Compound, Space group, Functional, Work function [eV]
BaPtZn(0001), #194, r²SCAN+rVV10, 2.06